First-principles data

Compound & Space group & Case & Theory & Remark & Result \\
\hline
Si(100)-p(2×2) (clean, buckled dimers) & - & N atom (bonded to 2 C and Si, and to Si of the surface; one of 2 alike) of intact adsorbed SiH2(NMe2)2, areal coverage of 0.85 per square nanometer & r2SCAN ΔSCF on r2SCAN+rVV10 geometries & its lab check passed, but had no case like this; partly dissociated, with a bond stretched by over 18% & N 1s core-electron binding energy (CEBE) from the adsorbate-free substrate's vacuum level on a scale anchored to one measured line 404.38 eV \\
ZrO$_{2}$:Sc (Pca2₁, 6.25% cation-site substitution, 1.56% of O sites vacant for charge balance) & - & (001) layer biaxially strained by +2%, one Zr$_{30}$Sc$_{2}$O$_{63}$ quasirandom cell, no configurational averaging & DFT-r2SCAN & not checked against measurements & calculated band gap (counting any defect levels) 3.87 eV \\
one Pt atom on a free-standing 1H-TaS$_{2}$ sheet with an O impurity on one S site of the upper surface & - & - & RPBE on rev-vdW-DF2 geometries & not checked against measurements & E$_{a}$ for penetration of the sheet from above, from the landing site 2.07 eV; E$_{b}$(bottom→top) through the sheet, referenced to the landing site 2.54 eV; activation energy for penetration of the sheet from its lowest-energy site 2.55 eV \\
bare Mo(110) & - & MoCl5 adsorbed on a full inhibitor layer of 2,2,6,6-tetramethyl-3,5-heptanedione (enol) (bound by Hthd → C11H19O2* + ½ H2; 1.3 per nm²), less one molecule per cell,, 1.54 nm² cell & transition-state theory on rev-vdW-DF2//r2SCAN+rVV10 & not checked against measurements; its electronic state is in doubt; with estimated vibrations & activation energy for molecular desorption from the Arrhenius equation at 400 °C 6.59 eV; log10(k$_{des}$/s⁻¹) for molecular desorption at 250 °C -45.4; log10(k$_{des}$/s⁻¹) for molecular desorption at 400 °C -31.3; log10(k$_{des}$/s⁻¹) for molecular desorption at 550 °C -22.3 \\
bare W(110) surface & - & reaction Hf(OtBu)4 → Hf(OtBu)3* + OtBu* (Hf(OtBu)4 = tetrakis(tert-butoxo)hafnium), in-plane cell area 1.48 nm², pressure of the gas 10 Pa & transition-state theory on optB88-vdW//r2SCAN+rVV10 & r2SCAN+rVV10 missed its lab check on sticking probabilities; crowded by its periodic images; the product can fall back, so it assumes a further step that takes 1 s; with estimated vibrations & log10 of the site-normalized net reaction rate in s⁻¹ at 150 °C, with competing channels neglected 3.9; log10 of the site-normalized net reaction rate in s⁻¹ at 250 °C, with competing channels neglected 3.2; log10 of the site-normalized net reaction rate in s⁻¹ at 350 °C, with competing channels neglected 2.5; log10 of the site-normalized net reaction rate in s⁻¹ at 450 °C, with competing channels neglected 1.8 \\
low-density amorphous InGaZnO$_{4}$ (5.53 g/cm³) & - & O atom (bonded to 3 In and 1 Ga at 1.84 to 2.35 Å), quenched structure 3, no defects & LAK on r2SCAN geometries & such values missed their lab check; a learned potential made the glass & ¹⁷O quadrupolar coupling constant C_Q -3.43 MHz \\
aqueous cleavage of the Si-O bond of Si(OSi(OH)3)(OH)2-OSi(OH)3 (a cluster model of SiO2) by F⁻ & - & 3 additional explicit water molecules, 1 M etchant, associative mechanism & ωB97M-V/SMD//B3LYP-D4 & this method missed its lab check & electronic energy of the reactant complex relative to the isolated reactants -96.3 kJ mol⁻¹; ΔE‡_el (separated reactants → TS1, Si-F bond formation) -67.7 kJ mol⁻¹; electronic energy of INT (adduct) relative to infinitely separated reactants -94.4 kJ mol⁻¹; electronic energy of TS2 (Si-O bond cleavage) relative to the separated reactants -50.9 kJ mol⁻¹; electronic energy change from the isolated reactants to the product complex -70.5 kJ mol⁻¹ \\
silicon dioxide & P3$_{1}$21, trigonal & α-quartz type, equibiaxial tensile strain in the (0001) plane, relaxed along the plane normal & DFT-r2SCAN & on a k-mesh that may miss the band edges & calculated band gap at 24% biaxial strain 3.34 eV; calculated band gap at 26% biaxial strain 2.88 eV; calculated band gap at 28% biaxial strain 2.41 eV; calculated band gap at 30% biaxial strain 1.93 eV; calculated band gap at 32% biaxial strain 1.44 eV \\
gas-phase dissociative electron attachment e⁻ + ZnF(acac) → Zn(acac) + F⁻ & - & acac: acetylacetonato & ωB97M-V//ωB97X-D3(BJ) & not checked against measurements & thermodynamic threshold (T = 0 K) 1.99 eV \\
gas-phase dissociative ionization e⁻ + P(tBu)Cl2 → P(tBu)Cl + Cl⁺ + 2 e⁻ & - & - & ωB97M-V//ωB97X-D3(BJ) & not checked against measurements & thermodynamic threshold (T = 0 K) 16.54 eV \\
the first transition state in the aqueous cleavage of the Si-Ge bond of SiH2(GeH3)-GeH3 (a cluster model of SiGe) by HF2⁻ & - & 3 further explicit waters, etchant at 1 mol/L, associative path; at this point: Si-F forms & B3LYP-D4/C-PCM & - & d(Si–Ge) for the bond to the leaving group 2.477 Å; abs(ν$_{imag}$) 67 cm⁻¹; forming Si–F bond distance 2.062 Å; attack angle relative to the bond to the leaving group 177 ° \\
gas-phase reaction SiMe3(OEt) + HF → SiMe3F + EtOH & - & - & PBE0-D3(BJ) & not checked against measurements & reaction enthalpy change, ΔH$_{rxn}$ (298 K) -43.4 kJ mol⁻¹; ΔS(298 K, 1 bar) for the reaction 18 J/(mol K) \\
gaseous MoO2Cl(NEtMe)⁻ & - & doublet, anion of: chloro(ethylmethylamido)dioxomolybdenum & ωB97X-D3(BJ) & - & Mo(center)–O(ligand) distance 1.713 Å; molybdenum–chlorine distance 2.383 Å; molybdenum–nitrogen distance 1.992 Å; chlorine–molybdenum–nitrogen angle 96 °; min ∠Cl-Mo-O 113 °; maximum bond angle θ(Cl-Mo-O) 114 ° \\
intermediate of the gas-phase ligand exchange Rh(CH2CHCHCH2)Cp + AlH3 → RhH(CH2CHCHCH2) + AlH2Cp & - & singlet state, after bond formation but before bond cleavage & r2SCAN-D4//ωB97X-D3(BJ) & not checked against measurements & ΔH_298 with respect to the isolated reactants -94.6 kJ mol⁻¹ \\
TiO$_{2}$ in the rutile structure with La on 2 of the Ti sites and 1 O site left vacant in 12 formula units & - & lowest-energy configuration found, zero stress, space group P1 & r2SCAN+rVV10 & not checked against measurements; the rutile cell is probably only metastable; the rutile cell is partly reconstructed; the rutile cell can't hold a distortion that may lower it & oxygen character of the valence-band-edge states 0.97; proportion of the conduction band edge derived from titanium states 0.94; proportion of the conduction band edge derived from oxygen states 0.06 \\
gas-phase reaction CH3NHCN → CH3NCN + H & - & - & a collision-limit estimate on ωB97M(2)//PBE0-D3(BJ) with Lindemann falloff & not checked against measurements & log10(k$_{max}$ / s⁻¹) at 300 °C in 100 Pa N$_{2}$, with k$_{max}$ an upper bound on the rate constant -18.6 \\
a-In$_{2}$O$_{3}$ & - & O atom (neighbours In at 2.04 Å (which has 4 O), In at 2.22 Å (6 O), In at 2.29 Å (6 O), In at 2.42 Å (6 O); 3.42 Å from the defect) at an O vacancy (charge +1; the missing O was bonded to 4 In; nearest metals In at 2.0 Å, In at 2.2 Å, In at 2.3 Å, In at 2.7 Å and In at 3.4 Å) & LAK on r2SCAN geometries & not checked against measurements; a learned potential made the glass; it may ionize in a larger cell; this form is never the stable one in HSE06 & ¹⁷O isotropic hyperfine coupling constant -22.5 MHz; principal ¹⁷O hyperfine coupling constant of smallest magnitude -15.4 MHz; ¹⁷O hyperfine coupling A$_{yy}$ (intermediate-magnitude principal value) -15.7 MHz; largest-magnitude principal value of the ¹⁷O hyperfine tensor -36.3 MHz \\
a-Si$_{3}$N$_{4}$ (NH$_{2}$ areal density = 4.3 nm⁻², NH areal density = 4.3 nm⁻²) & - & etch step (*N)3SiF + HF(g) → (*N)2SiF2 + *NH (HF breaking the Si-N back bond), at the Si atom initially bonded to one F (1.61 Å) and three N (1.74, 1.74, 1.75 Å), 1.75 Å bond cleaved, 1.16 nm² surface cell & transition-state theory on r2SCAN+rVV10 & this method missed its lab check on barriers; its edge-sharing tetrahedra may be unusually reactive; one patch of a glass that a learned potential made; one site of one small amorphous model; the surface is metastable, as it has a lower form & common logarithm of the rate in s⁻¹ per empty site for crossing the barrier from the gas at 1 Torr and 250 °C -8.6; common logarithm of the rate in s⁻¹ per empty site for crossing the barrier from the gas at 1 Torr and 600 °C -4.2; log₁₀ of the surface reaction rate constant k (s⁻¹) from the adsorbed state at 25 °C -17.9; log₁₀ of the surface reaction rate constant k (s⁻¹) from the adsorbed state at 250 °C -5.1; log₁₀ of the surface reaction rate constant k (s⁻¹) from the adsorbed state at 600 °C 1.8 \\
gas-phase reaction GaMe2F → GaMe2 + F & - & - & PBE0-D3(BJ) & not checked against measurements & DH_298 (bond dissociation enthalpy) 551.0 kJ mol⁻¹; ΔS(298 K, 1 bar) for the reaction 133 J/(mol K) \\
Cl_O in a-Ga$_{2}$O$_{3}$ & - & n-type limit (E$_{F}$ at the CBM), ½Cl$_{2}$ and ½O$_{2}$ reservoirs, O site with pre-defect bonds to Ga of 1.86, 1.94, 2.05 and 2.08 Å & DD-PBE0 & a learned potential made the glass; not checked against measurements; one site in one model; the ion has left its site, so it's more like an interstitial near a neutral vacancy; includes a lasting rearrangement of the glass & ΔE$_{f}$ (charge -1) 2.59 eV \\
the gas-phase dissociative ionization e⁻ + Htriaz → (CH3)2CHNN + NHiPr⁺ (rearranged) + 2 e⁻ & - & parent molecule: 1,3-diisopropyltriazene & r2SCAN-D4//ωB97X-D3(BJ) & - & thermodynamic threshold (T = 0 K) 6.73 eV \\
the aqueous cleavage of the Ga-O bond of Ga(OH)2(H2O)-OGa(OH)2(H2O) (a cluster model of Ga2O3) by two HF & - & 3 further explicit waters, etchant at 1 mol/L, its parts already together, a path on which the metal first binds the new group & ωB97M-V/C-PCM//B3LYP-D4 & this method missed its lab check; the metal has fewer neighbors than in many solids, so may react far more easily than its film; the metal may hold too few waters; ωB97M-V's barriers on metals are below measured ones; forms with a further bridge, which can be much lower, were left out & activation free energy at 25 °C (largest rise from the reactants or any earlier minimum) 54.6 kJ mol⁻¹; per-bond log10 TST rate (rate in s⁻¹) for 1 M preassociated etchant at T = 25 °C 3.2 \\
amorphous In-Ga-Zn oxide (In:Ga:Zn = 3:1:2) & - & Zn atom (with a share of the trapped electrons; neighbours O at 1.98, 1.99 and 2.04 Å; nearest metal Ga at 2.42 Å; 2.37 Å from the defect) at interstitial H (charge -1; as a hydroxyl; nearest metals Zn at 2.4 Å, Zn at 2.4 Å, Zn at 2.5 Å, In at 2.8 Å and In at 2.9 Å) & DFT-r2SCAN & such values missed their lab check; a learned potential made the glass; metals trap two of the electrons, and in HSE06 such forms are almost never as stable as charge +1; the sign means little, as η is near 1 & ⁶⁷Zn quadrupole coupling C_Q (eQV_zz/h) -11.4 MHz; asymmetry parameter of the nuclear quadrupole interaction 0.97 \\
gas-phase dissociative ionization e⁻ + nPr → CH3CH2CH⁺ (rearranged) + H + 2 e⁻ & - & parent molecule: propyl radical & B2GP-PLYP-D3(BJ)//ωB97X-D3(BJ) & not checked against measurements & thermodynamic threshold (T = 0 K) 10.87 eV \\